DFT results

the reaction Al(CH3)2(Cp)* → Al(CH3)(Cp)* + CH3* on Al-terminated Al3Ta(110) | harmonic transition-state theory on r2SCAN+rVV10//rev-vdW-DF2 (remark: the same calculation in rev-vdW-DF2 missed its lab check on barriers; only an estimate, as no saddle converged) | log10 of the forward rate constant in s⁻¹ (200 °C): 6.9 | log10 of the forward rate constant in s⁻¹ (300 °C): 7.9 | log10 of the forward rate constant in s⁻¹ (400 °C): 8.7 | log10 of the backward rate constant in s⁻¹ (300 °C, per site at unit coverages): 9.5 | log10 of the reaction probability per collision from the gas (300 °C): 0.0
elementary step *MoI → *Mo + *I on Mo(321) | harmonic transition-state theory on optB88-vdW//rev-vdW-DF2 (remark: the same calculation in rev-vdW-DF2 missed its lab check on barriers) | log10 of the forward rate constant in s⁻¹ (200 °C): 10.4 | log10 of the forward rate constant in s⁻¹ (300 °C): 10.7 | log10 of the forward rate constant in s⁻¹ (400 °C): 11.0 | log10 of the backward rate constant in s⁻¹ (300 °C, per site at unit coverages): 11.4
reaction Al(CH3)(Cp)* → Al(CH3)* + (Cp)* on Al-terminated θ-CuAl2(001) | harmonic transition-state theory on rev-vdW-DF2 (remark: this method missed its lab check on barriers; a bond is so stretched that an adsorbate may be little more than its pieces) | log10 of the forward rate constant in s⁻¹ (200 °C): 12.3 | log10 of the forward rate constant in s⁻¹ (300 °C): 12.3 | log10 of the forward rate constant in s⁻¹ (400 °C): 12.3
Al(CH3)Cl2* → Al(CH3)Cl* + Cl* on Al/Ni-terminated NiAl(110) | harmonic transition-state theory on optB88-vdW//rev-vdW-DF2 (remark: the same calculation in rev-vdW-DF2 missed its lab check on barriers) | log10 of the forward rate constant in s⁻¹ (200 °C): 8.2 | log10 of the forward rate constant in s⁻¹ (300 °C): 9.0 | log10 of the forward rate constant in s⁻¹ (400 °C): 9.6 | log10 of the backward rate constant in s⁻¹ (300 °C, per site at unit coverages): 11.6 | log10 of the reaction probability per collision from the gas (300 °C): 0.0